Calculated properties

Q: What does r2SCAN give for an H-occupied O vacancy in amorphous In-Zn oxide with In:Zn = 1:3 (remark: a learned potential made the glass; not checked against measurements; the RPA puts such levels lower in energy; some of its traps are shallow in r2SCAN, and may ionise in a larger cell)?
A: The standard deviation of the ε(+1/-1) transition level across defect sites is 0.25 eV and the standard deviation over sites of the transition level ε(+1/-1), including any exothermic hop at each charge is 0.26 eV.

Q: What does HSE06 on r²SCAN+rVV10 geometries give for polar o-HfO₂ with 6.25% of the cations replaced by Y and 1.56% of the O sites left vacant as compensation (relaxed lattice parameters and positions (zero stress), one Hf₃₀Y₂O₆₃ SQS, no configurational averaging) (remark: not checked against measurements)?
A: The calculated energy gap (counting any defect levels) is 4.94 eV.

Task: estimate the HSE06 result for phosphorus on the oxygen site (P_O) in baddeleyite-type hafnium(IV) oxide (charge 0, spin 1/2, on the O site with 3 Hf at a mean 2.08 Å, about C1 symmetry, nucleus: Hf with 6 O at 2.03 to 2.24 Å and 1 P at 2.75 Å, 2.75 Å from the atom with the most spin) (remark: this charge is never the stable one).
Answer: site spin magnetisation (Voronoi-cell integration) 0.036 electrons, s-projected spin magnetization within the atom's PAW sphere 0.001 electrons, site-projected net spin of p character (PAW sphere) 0.001 electrons and N_d↑ − N_d↓ in the atom's PAW sphere 0.022 electrons

Task: estimate the r²SCAN + spin-orbit coupling + a Boltzmann size-effect model result for Li2PdAl (F-43m) (averaged over orientations, single crystal with fully diffuse surfaces) (remark: not checked against measurements; its bulk resistivity comes from a calculation that missed its lab check).
Answer: 295 K resistivity of a square nanowire, 5 nm × 5 nm cross-section 23.5 micro-ohm cm, 295 K resistivity of a square nanowire, 10 nm × 10 nm cross-section 15.4 micro-ohm cm, 295 K resistivity of a square nanowire, 20 nm × 20 nm cross-section 11.3 micro-ohm cm and 295 K resistivity of a square nanowire, 50 nm × 50 nm cross-section 8.96 micro-ohm cm

Task: estimate the rev-vdW-DF2 result for Ni(CH3N(CH3)CH2C(CH3)O)(dmap) adsorbed on Si-terminated NiSi2(111) (dmap: 1-dimethylamino-2-propoxide) (remark: this method missed its lab check).
Answer: E_form (ref. Ni(s), CH₄(g), H₂O(g), NH₃(g), H₂(g)) 7.04 eV

Q: What does HSE06 ΔSCF on r²SCAN+rVV10 geometries give for a Cl atom (bonded to Si of the surface; Cl-surface Si 2.05 Å) of the adsorbed product of the step HfCl3* → HfCl2* + Cl* (earlier: HfCl4 dissociates at its bond to Cl) on bare (0001)-oriented β-Si₃N₄ surface (coverage 0.67 × 10¹⁴ cm⁻²) (remark: not checked against measurements; the surface is metastable, as it has a lower form; the product may have lower forms)?
A: The Cl 2p3/2 binding energy shift relative to Cl bonded to Hf in gas-phase HfCl₄ is -2.30 eV.

Task: estimate the PBEsol on rescaled r²SCAN geometries result for a free-standing [100] NW (diameter 1.06 nm) of elemental tantalum (Im3̄m, no. 229) (periodic cell of 16 atoms, current parallel to the wire, at 300 K) (remark: not checked against measurements; run without spin, though it may be magnetic).
Answer: ballistic quantum conductance at ΔE_F = -0.2 eV 9.19 G₀, ballistic quantum conductance at ΔE_F = -0.1 eV 8.84 G₀, ballistic quantum conductance at ΔE_F = +0.1 eV 15.1 G₀ and ballistic quantum conductance at ΔE_F = +0.2 eV 16.3 G₀

Q: What does r²SCAN ΔSCF on HSE06 geometries give for the mean line of the regular Si atoms inside the amorphous SiO2 on the channel's lower face in a stack of HfO2/SiO2 on Si(001) (remark: one small model of the interface; the frozen core made Si's shifts 12% too large in test molecules; includes this model's interface dipole)?
A: The Si 2p chemical shift from the average binding energy in the bulk-like region of the elemental Si is 4.01 eV.

Task: estimate the harmonic transition-state theory on RPBE//rev-vdW-DF2 result for the reaction Ti(CH3NCH2)(N(CH3)2)Cl2* → Ti(N(CH3)2)Cl2* + CH3NCH2* on N/Ti-terminated TiN(100).
Answer: log10 of the forward rate constant in s⁻¹ at 200 °C 1.5, log10 of the forward rate constant in s⁻¹ at 300 °C 3.6, log10 of the forward rate constant in s⁻¹ at 400 °C 5.2 and base-10 logarithm of the per-site reverse rate constant in s⁻¹ at 300 °C and unit coverages 9.7

Q: What does CCSD(T)//ωB97X-D3(BJ) give for the gas-phase dissociative electron attachment e⁻ + (CH2SiH3)2 → SiH3CH2CH2SiH2⁻ + H (parent molecule: 1,4-disilabutane) (remark: not checked against measurements)?
A: The E_th (thermochemical, 0 K) is 2.50 eV.

Q: What does a collision-limit estimate on PBE0-D3(BJ) give for the gas-phase reaction W(C6H6)2 → W(C6H6) + C6H6 (remark: not checked against measurements; a ground state's spin is unsure)?
A: The upper bound on log10(k∞/s⁻¹) at 200 °C is -22.8, the upper bound on log10(k∞/s⁻¹) at 300 °C is -15.4 and the upper bound on log10(k∞/s⁻¹) at 400 °C is -10.2.

Task: estimate the ωB97M-V//r²SCAN+rVV10 result for iPrOH adsorbed on Si(111), with one H on each top Si atom (coverage 0.87 per nm², intact) (remark: not checked against measurements).
Answer: adsorption energy (negative if bound) -0.32 eV

Task: estimate the ωB97X-D3(BJ) result for the product complex of the gas-phase protolysis Pt(MeCp)(CH3)3 + CH3OH → Pt(CH3O)(CH3)3 + MeCpH (singlet; MeCpH: 1-methylcyclopentadiene).
Answer: r_Pt–C (bond cleaved in the reaction) 2.45 Å, Mayer bond order of the Pt–C bond broken in the reaction 0.50, r_H–O (bond cleaved in the reaction) 4.55 Å, Mayer bond order of the H–O bond broken in the reaction 0.00, separation of the platinum and oxygen atoms between which the reaction forms a bond 2.01 Å and bond order (Mayer) of the Pt–O bond formed on going from reactants to products 0.63

Task: estimate the LAK result for an O vacancy in a stack of monoclinic HfO₂(010) sandwiched between TiN(001) electrodes (in the m-HfO₂ dielectric, 4.3 Å from the terminating plane of the electrode at interface 1, first shell of 3 Hf, density per area 9.4×10¹³ cm⁻²) (remark: one site in one model; not checked against measurements).
Answer: defect formation energy, E_F set by the metal electrode, μ from the total energy of the O₂ molecule 6.17 eV, energy to scavenge this O into the electrode by exchange with an inner N, which moves towards or into the interface (ΔE < 0 favourable) 6.43 eV, energy cost of moving oxygen from this site into an existing nitrogen vacancy in the electrode (negative when favourable) 1.73 eV and E(O moved to nearer interface) − E(O at this site) -0.37 eV

Task: estimate the r2SCAN result for a substitutional chlorine impurity (Cl_O) in low-density (4.75 g cm⁻³) amorphous InGaZnO₄ (O site with Ga–O = 1.83 Å, Zn–O = 2.00 Å and In–O = 2.06 Å before defect formation) (remark: a learned potential made the glass; not checked against measurements; one site in one model).
Answer: energy of reaction of ½Cl₂ with the oxygen vacancy of charge 0 to give a filled site of charge +1 (Fermi level at the bottom of the conduction band, negative if energetically favourable) -2.43 eV and energy of reaction of ½Cl₂ with the oxygen vacancy of charge +2 to give a filled site of charge +1 (Fermi level at the bottom of the conduction band, negative if energetically favourable) -2.91 eV

Task: estimate the PBEsol result for polar o-HfO₂ co-doped on the cation sublattice with Lu (3.12%) and Nb (3.12%) (zero pressure, single Hf₃₀LuNbO₆₄ SQS realization, uniform (no nucleation or domain walls) switching via Pbcm with through-plane O displacement past the cations) (remark: not checked against measurements).
Answer: switching barrier E_b 164.0 meV per formula unit, reaction energy of polarization switching, E_final − E_initial, without dopant rearrangement 0.3 meV per formula unit and P_s along c (ΔP/2) 67.7 μC cm⁻²

Q: What does r²SCAN-D4//PBE0-D3(BJ) give for the gas-phase reaction [BHMe2]2 → 2 BHMe2 (remark: not checked against measurements)?
A: The heat of dissociation at 298 K is 107.0 kJ mol⁻¹.

Task: estimate the r²SCAN+rVV10 result for wurtzite-type GaN with lanthanum substituted on 8.33% of the cation sites (relaxed lattice parameters and positions (zero stress), one Ga₄₄La₄N₄₈ SQS, no configurational averaging) (remark: not checked against measurements).
Answer: a-axis length 3.248 Å and c lattice parameter 5.249 Å

Task: estimate the r²SCAN+rVV10 result for CO on amorphous SiO₂ bearing 4.1 nm⁻² F (coverage 0.69 × 10¹⁴ cm⁻², molecular state) (remark: not checked against measurements; one small patch, and a learned potential made the glass; the surface is metastable, as it has a lower form).
Answer: adsorption energy (negative if bound) -0.20 eV

Q: What does rev-vdW-DF2 give for one C atom filling a single W vacancy 1.2 Å beneath the Si-terminated (112) facet of tetragonal-phase WSi₂ (off-site relaxation of C) (remark: a host atom moved far off its site; metastable, as a structure with a displaced host atom lies lower)?
A: The height h of C above the top atoms of the bare surface is -0.97 Å, the C displacement from the ideal lattice site is 1.28 Å, the minimum C–Si interatomic distance is 1.85 Å, the Bader charge on C is -2.45 e and the maximum atomic displacement d_max in the host is 1.47 Å.

Q: What does r2SCAN give for the bcc Mo(001) / Al-terminated θ-CuAl2(001) junction (written bottom/top, 4:1 surface unit cells matched, mismatch strain up to 2.5%, each crystal twisted by 45° from the previous one (close-packed rows)) (remark: an idealized interface)?
A: The interplanar distance across the Mo/CuAl₂ interface (Mo lower, CuAl₂ upper) is 1.62 Å, the shortest Mo-Al distance between the lower Mo and the upper CuAl₂ is 2.68 Å and the shortest Mo-Cu distance between the lower Mo and the upper CuAl₂ is 2.95 Å.

Task: estimate the r²SCAN+rVV10 result for the reaction Si-N + H2O → Si-OH + H-N of one molecule with one Si-N bond in hydrogenated amorphous silicon carbonitride (SiCN:H) with 39% H (modelled as Si36N22C28H54) (at one 1.77 Å bond picked for a low transition state, with the attacked Si bonded to 2 N and 2 C, and the leaving N to 1 H and 2 Si at angles of 116° and 118° to the bond, at the transition state) (remark: the glass is a bond-switching model; leaves out any barrier to the bond's final parting).
Answer: imaginary normal-mode frequency with the remainder of the glass matrix immobilized 993 cm^-1, distance between the attacked Si and the leaving N 1.92 Å, separation between the Si under attack and the incoming molecule's O 1.97 Å, distance between the O of the molecule and the transferred H 1.18 Å and distance between the leaving N and the transferred H 1.33 Å

Task: estimate the B2GP-PLYP-D3(BJ)//ωB97X-D3(BJ) result for the gas-phase dissociative electron attachment e⁻ + Zr(SMe)4 → Zr(SMe)3 + SMe⁻ (remark: not checked against measurements).
Answer: E_th (thermochemical, 0 K) 2.09 eV

Task: estimate the transition-state theory on optB88-vdW//r²SCAN+rVV10 result for the reaction MoCl5 → MoCl4* + Cl* at a full inhibitor layer of dichlorodimethylsilane (bound by SiMe2Cl2 → SiC2H6* + 2 Cl*; 2.0 per nm²) on clean tungsten (110) surface (A = 1.48 nm², P = 10 Pa) (remark: not checked against measurements; an unconfirmed saddle; the inhibitors move aside, over an unknown barrier; with estimated vibrations).
Answer: log10 of the site-normalized net reaction rate in s⁻¹ at 250 °C, with competing channels neglected 4.1, log10 of the site-normalized net reaction rate in s⁻¹ at 400 °C, with competing channels neglected 4.1 and log10 of the site-normalized net reaction rate in s⁻¹ at 550 °C, with competing channels neglected 4.0

Task: estimate the HSE06 result for amorphous gallium zinc oxide (Ga:Zn = 1:5 in atomic ratio) with interstitial oxygen (site that at defect charge 0 hosts a peroxo group, with two O–Zn bonds of 1.99 and 2.02 Å from one O and two of 2.05 and 2.12 Å from the other) (remark: a learned potential made the glass; not checked against measurements, and a related check on crystals missed; a single hole may be bound too weakly; one site in one model).
Answer: effective correlation energy U_eff -0.05 eV

Q: What does RPBE//rev-vdW-DF2 give for the reaction Rh(cyclo[CH2CHCHCHCHCH])* → Rh* + cyclo[CH2CHCHCHCHCH]* on Rh(211)?
A: The barrier height from the adsorbed reactant to the transition state is 0.61 eV.

Task: estimate the transition-state theory on r²SCAN+rVV10 result for the reaction RuO4 → RuO3* + O* at a full inhibitor layer of hexafluoroacetylacetone (enol) (bound by Hhfac → C5HO2F6* + ½ H2; 2.7 per nm²) on clean copper (111) surface (A = 1.48 nm², P = 10 Pa) (remark: not checked against measurements; an unconfirmed saddle; the inhibitors move aside, over an unknown barrier; the product can fall back, so it assumes a further step that takes 1 s; with estimated vibrations).
Answer: log10 of the site-normalized net reaction rate in s⁻¹ at 150 °C, with competing channels neglected -9.0, log10 of the site-normalized net reaction rate in s⁻¹ at 250 °C, with competing channels neglected -7.1 and log10 of the site-normalized net reaction rate in s⁻¹ at 350 °C, with competing channels neglected -5.8

Q: What does HSE06 give for Ca3Hg2 (P4/mbm) (r2SCAN structure)?
A: The ρλ along the a axis at constant λ is 16.3 ×10⁻¹⁶ Ω m², the ρλ along the c axis at constant λ is 14.4 ×10⁻¹⁶ Ω m² and the ρλ (constant λ, from direction-averaged σ) is 15.6 ×10⁻¹⁶ Ω m².

Task: estimate the HSE06 on r²SCAN geometries result for As on Si's site at the C core of the basal 90° Shockley partial in SiC (P63mc) (4H polytype, Burgers vector 1/3⟨1-100⟩, line along ⟨11-20⟩, glide plane (0001), core structure: glide set, with the double-period reconstruction, one defect per 12.3 Å of line) (remark: the same calculation in r2SCAN missed its lab check in Si).
Answer: defect–dislocation interaction energy, attraction counted as positive, Fermi energy 0.49 eV above the valence band edge 0.28 eV and defect–dislocation interaction energy, attraction counted as positive, Fermi energy 2.91 eV above the valence band edge 1.34 eV

Q: What does DD-r²SCAN give for a silicon–nitrogen defect pair (Si_Al–Nᵢ) in 2H-aluminium nitride (lowest-energy configuration for each charge state) (remark: not checked against measurements)?
A: The trace of the relaxation volume tensor for q = +1, E_F at the VBM is 7.2 Å^3, the trace of the relaxation volume tensor for q = +1, E_F at the CBM is 14.2 Å^3, the linear strain dependence of the formation energy under in-plane biaxial tension on (001), defect charge +1, Fermi level pinned at the valence band edge is -119 meV/%, the strain derivative of the defect formation energy for uniaxial stress along [100] (tensile strain positive), charge state +1, E_F at the VBM, minimum over defect orientations is -91 meV/% and the maximum strain derivative of the defect formation energy over orientations, uniaxial tension along [100], charge state +1, Fermi level at the VBM is 55 meV/%.

Task: estimate the scalar-relativistic Hartree-Fock result for an isolated neutral Mn–Sn atom pair (lowest-energy electronic solution found, vs. two non-interacting atoms) (remark: not checked against measurements).
Answer: two-body interaction energy at 2.2 Å separation 1.027 eV and two-body interaction energy at 2.4 Å separation -0.112 eV

Q: What does optB88-vdW//rev-vdW-DF2 give for the reaction Rh(Me-amd)(CO)2* + H* → Rh(CO)2* + HMe-amd* on Al/Rh-terminated RhAl(110) (HMe-amd: N,N'-dimethylacetamidine, Me-amd: N,N'-dimethylacetamidinate) (remark: this method puts whole depositions too far uphill)?
A: The reaction energy at infinite separation of the adsorbed species is -0.24 eV.